Simulation summary

crystal & space group & system & method & remark & result \\
\hline
SnMnCa(1 0 1) surface & P4/nmm & terminated by Ca over Mn, from the bulk band edges & hybrid DFT (HSE06) & - & electron affinity 2.06 eV \\
MgCu2SiSe3S & Cm & Al atom occupying a Si lattice site & r²SCAN with HSE06 band edges & - & transition level above valence band (0/-1) 0.14 eV; transition level below conduction band (0/-1) 2.08 eV \\
Ge7Si25 & P1 & N atom occupying a Ge lattice site, site 1a: 0.87 0.37 0.75 & r²SCAN with HSE06 band edges & further charges may be stable & zero phonon line (electron capture at charge 0) 0.59 eV; relaxation energy (electron capture at charge 0) 0.50 eV; mean phonon energy (electron capture at charge 0) 12 meV; lower bound on the Huang Rhys factor (electron capture at charge 0) 40.8; classical barrier to nonradiative capture (electron capture at charge 0) 0.00 eV \\
ZnPt3O6 & Cmmm & (001) surface, ending in half a plane of Pt2O2 over ZnPtO4, from the bulk band edges & DFT (r2SCAN) & - & electron affinity 5.62 eV \\
Pt3MnSe8 & R-3m & - & r²SCAN+rVV10 & - & theoretical layer band gap 0.89 eV; theoretical layer least direct gap 1.00 eV; theoretical layer band gap with spin-orbit coupling 0.69 eV \\
Ba5Si2N6 & P212121 & N vacancy, site 4a at 0.16 0.74 0.71 & r²SCAN with HSE06 band edges & further charges may be stable & transition level above valence band (+3/+2) 0.89 eV; transition level below conduction band (+3/+2) 1.58 eV; transition level above valence band (+2/+1) 1.21 eV; transition level below conduction band (+2/+1) 1.26 eV \\
InGaZnO4 & P2/m & Li on Zn's site next to Li on Zn's site, an ordered alloy & PBE0 & the host may rearrange around Li_Zn–Li_Zn(0) & transition level above valence band (0/-1) 1.06 eV \\
ReLiO4(0 0 1) surface & P-1 & terminated by 3 O over Li, from the bulk band edges & DFT (r2SCAN) & - & electron affinity 3.98 eV \\